First-principles data

With r²SCAN+rVV10, we obtain for cobalt rhodium selenide (CoRhSe4) [P2/m] a reflectance dip wavelength of 660 nm and a dip reflectance of 46 %.
With r²SCAN, we obtain for samarium chromium silicide (SmCr2Si2) [I4/mmm] a reflectance dip wavelength of 460 nm and a dip reflectance of 43 %.
With r²SCAN, we obtain for Y2Pt2Zn [Immm] a reflectance dip wavelength of 400 nm and a dip reflectance of 29 %.
Calculations on Hf6Ge2B [P-62m] with r²SCAN yield a reflectance dip wavelength of 400 nm and a dip reflectance of 37 %.
Calculations on the La-Mg-Ru compound La6Mg23Ru [Fm-3m] with r²SCAN yield a reflectance dip wavelength of 430 nm and a dip reflectance of 62 %.
With r²SCAN, we obtain for scandium zinc germanide (Sc4Zn3Ge) [R-3m] a reflectance dip wavelength of 430 nm and a dip reflectance of 47 %.
Calculations on Th6AsSe2S3 [C2/m] with r²SCAN yield a reflectance dip wavelength of 420 nm and a dip reflectance of 15 %.
With r²SCAN, we obtain for the Sc-Rh-In compound Sc3Rh2In4 [P-6] a reflectance dip wavelength of 400 nm and a dip reflectance of 47 %.
Calculations on the W-Ni compound WNi2 [Immm] with r²SCAN yield a reflectance dip wavelength of 560 nm and a dip reflectance of 57 %.
With r²SCAN, we obtain for the Ru-Al-Sn compound Ru5Al4Sn [P4/mmm] a reflectance dip wavelength of 630 nm and a dip reflectance of 27 %.
With r²SCAN, we obtain for the Y-Pd-In compound Y3Pd4In4 [Immm] a reflectance dip wavelength of 560 nm and a dip reflectance of 49 %.
Calculations on lanthanum tin germanide (LaSnGe) [Cmcm] with r²SCAN yield a reflectance dip wavelength of 460 nm and a dip reflectance of 46 %.
With r²SCAN, we obtain for the La-Ga-Sn compound LaGaSn [P3m1] a reflectance dip wavelength of 570 nm and a dip reflectance of 48 %.
With r²SCAN, we obtain for the Sr-Zn-In compound Sr2Zn3In [Fmmm] a reflectance dip wavelength of 430 nm and a dip reflectance of 23 %.
With r²SCAN, we obtain for the Rh-Pt-Zn-In compound RhPtZnIn [F-43m] a reflectance dip wavelength of 480 nm and a dip reflectance of 36 %.
Calculations on Sr2Au3InGa4 [P-4m2] with r²SCAN yield a reflectance dip wavelength of 670 nm and a dip reflectance of 57 %.